crystal & space group & system & theory & remark & result & lab value \\
\hline
monoclinic Zn$_3$PBrI$_2$ & Pm, No. 6 & V$_{I}^{×}$ (3-fold site), 28-atom supercell, referenced to the pure elements & r2SCAN meta-GGA & - & energy of formation 3.20 eV & - \\
rhombohedral MgPbS$_2$ & R$\bar{3}$m, No. 166 & - & DFT-LDA & doubtful: it includes the strain energy of another functional's geometry & formation energy from the elements -1.01 eV per atom & - \\
tetragonal Ru$_4$CuAl$_5$ (101) surface & P4/mmm, No. 123 & 11.8 Å thick film & BEEF-vdW & - & calculated VBM–CBM gap 0.00 eV & - \\
tetragonal Pd$_5$SnSe$_2$ & I4/mmm, No. 139 & freestanding sheet, 1 monolayer & r2SCAN meta-GGA & doubtful: it includes the strain energy of another functional's geometry & formation energy from the elements -0.40 eV per atom & - \\
tetragonal ScRh$_2$Pt & P4/mmm, No. 123 & - & HSE06 hybrid DFT & - & density of states N(E) averaged over approximately E$_F$ ± 0.4 eV 0.587 states/eV per atom & - \\
triclinic La$_4$RuGa$_2$ & P1, No. 1 & Ru$_{La}^{×}$ (site 4 of 8), 28-atom supercell & HSE06 hybrid DFT & doubtful: a reported test of magnetic order or of stability may not show what is said of it & density of states N(E) averaged over approximately E$_F$ ± 0.4 eV 0.636 states/eV per atom & - \\
rhombohedral Sr$_2$CuGa (11$\bar{2}$0) surface & R3m, No. 160 & 6.5 Å thick film & r2SCAN meta-GGA & - & E$_{vac}$ − E$_F$ 2.80 eV & - \\
tetragonal V$_3$Ag$_2$ (110) surface & I4/mmm, No. 139 & 6.4 Å thick film & BEEF-vdW & doubtful: it includes the strain energy of another functional's geometry & specific surface energy 1.67 J m⁻² & - \\
monoclinic Ag$_2$SeS$_3$Ta$_2$O$_{14}$ & Pm, No. 6 & - & r2SCAN+D3(BJ) & doubtful & conduction-band effective mass 1.77 m0 & - \\
tetragonal Hf$_2$Zr$_3$Ti$_5$Zn$_{10}$ & I4mm, No. 107 & - & BEEF-vdW & - & density of states N(E) averaged over approximately E$_F$ ± 0.4 eV 0.661 states/eV per atom & - \\
monoclinic VInF$_3$ & C2/m, No. 12 & - & r2SCAN meta-GGA & - & cell length a 9.773 angstrom; b lattice parameter 4.058 angstrom; c lattice constant 9.480 angstrom; mass per unit volume 4.086 g cm⁻³; mean nearest-neighbour (NN) spacing 2.008 angstrom; angle β between the conventional lattice vectors a and c 105.6 deg & - \\
Ni2PO5 & Fddd & - & vdW-DF-cx & - & density of states N(E) averaged over approximately E$_F$ ± 0.4 eV 0.277 states/eV per atom; maximum local spin moment 1.195 Bohr magnetons & - \\
rhombohedral HgAlBSnO$_6$ & R3, No. 146 & - & DFT-LDA & doubtful: it includes the strain energy of another functional's geometry & excess enthalpy over a mechanical mixture of R$\bar{3}$ HgB$_2$SnO$_6$ and R$\bar{3}$ HgAl$_2$SnO$_6$ 156.1 meV per atom & - \\
monoclinic Sr$_2$O$_5$I & C2, No. 5 & - & SevenNet-0 (machine-learned potential) & - & polycrystalline shear modulus in the Voigt-Reuss-Hill approximation 22.34 GPa; Young's modulus E in the Hill approximation 59.49 GPa; isotropic Poisson ratio (VRH) 0.332; polycrystalline longitudinal sound velocity 4.584 km/s; v$_t$ (polycrystal) 2.301 km/s; Debye temperature from elastic constants 288.9 K & - \\
tetragonal Mg$_2$Zr$_2$PdAuIn$_2$ & P$\bar{4}$m2, No. 115 & - & r2SCAN+rVV10 & - & R(589 nm) 42.98 %; refractive index at a wavelength of 589 nm 2.819; extinction coefficient κ (λ = 589 nm) 2.278; refractive index at a wavelength of 193 nm 1.394; extinction coefficient κ (λ = 193 nm) 2.530 & - \\
rhombohedral Mg$_4$Au$_3$Bi & R$\bar{3}$m, No. 166 & - & vdW-DF2 & - & density of states N(E) averaged over approximately E$_F$ ± 0.4 eV 0.287 states/eV per atom & - \\
1T-TiS$_2$ & - & freestanding sheet, 1 monolayer & r2SCAN+D3(BJ) & - & formation energy from the elements -1.49 eV per atom & - \\
FeGa & R-3m & - & HSE06 hybrid DFT & - & formation energy from the elements -0.10 eV per atom & - \\
HfZrTi2Se8 & - & S substituting for Se (next to 2 Ti and 1 Zr) in a sheet, 1 in 32 & DFT (PBEsol) & - & substitutional energy -0.36 eV & - \\
hexagonal Mo$_2$Se$_3$Te & P$\bar{6}$m2, No. 187 & Cl$_{Te}$, 1 of 6 replaced & r2SCAN+rVV10 & doubtful & total spin magnetic moment of the cell 0.250 Bohr magnetons; maximum local spin moment 0.058 Bohr magnetons & - \\
CaSiO3 & Cmcm & - & DFT (PBEsol) & - & Debye temperature from elastic constants 917.8 K & CaSiO3 (wollastonite, P-1): Debye temperature = 594 K (from elastic constants) \\
tetragonal Ag$_2$In$_3$ (100) surface & P4/mbm, No. 127 & 11.2 Å thick film & DFT (PBEsol) & - & density of states N(E) averaged over approximately E$_F$ ± 0.2 eV 0.389 states/eV per atom & - \\
WC-type HfS & P-6m2 & - & HSE06 hybrid DFT & - & calculated VBM–CBM gap 0.00 eV & - \\
Ta5W4Cu & P4/mmm & (110) surface, 6.8 Å film & HSE06 hybrid DFT & - & E$_{vac}$ − E$_F$ 4.95 eV & - \\
MnRh & Pm-3m & neutral Rh vacancy, 32-atom cell & r2SCAN meta-GGA & - & density of states N(E) averaged over approximately E$_F$ ± 0.4 eV 0.776 states/eV per atom; spin polarization near E$_F$ 55.60 %; total spin magnetic moment of the cell 65.78 Bohr magnetons; maximum local spin moment 3.698 Bohr magnetons & - \\
orthorhombic Hg$_3$Zn$_2$Te$_5$ (100) surface & Imm2, No. 44 & 8.9 Å thick film & HSE06 hybrid DFT & - & mean nearest-neighbour (NN) spacing 2.675 angstrom; film thickness measured between the outermost atomic centers 7.293 angstrom; smallest interatomic separation 2.600 angstrom & - \\
orthorhombic Al$_2$B$_4$N$_3$P$_3$ & C222, No. 21 & - & HSEsol & - & calculated largest energy gap near the Fermi level 0.994 eV; calculated gap between the highest occupied and lowest unoccupied levels 0.994 eV & - \\
monoclinic Pt$_2$Pd$_3$Zn$_2$ & C2/m, No. 12 & - & HSE06 hybrid DFT & doubtful: it includes the strain energy of another functional's geometry & formation energy from the elements -0.45 eV per atom & - \\
Zn5STe4 & Cm & Cl substituting for Te (site 2 of 2), 1 in 12 & r2SCAN meta-GGA & - & cell length a 7.266 angstrom; b lattice parameter 21.20 angstrom; c lattice constant 4.242 angstrom; ⟨d⟩ from the doped site to its 4 NNs 2.719 angstrom; relative change in volume per atom 0.274 % & - \\
monoclinic Ta$_{16}$Nb$_4$C$_{15}$S & Cm, No. 8 & - & DFT (PBEsol) & - & density of states N(E) averaged over approximately E$_F$ ± 0.4 eV 0.355 states/eV per atom & - \\
cubic ZrAgPdSn & F$\bar{4}$3m, No. 216 & - & DFT-LDA & - & calculated VBM–CBM gap 0.00 eV & - \\
tetragonal Si$_5$C$_3$ & I$\bar{4}$2m, No. 121 & Si$_{i}^{×}$, 32-atom cell, C-rich growth conditions & SevenNet-0 (machine-learned potential) & - & energy of formation 3.20 eV & - \\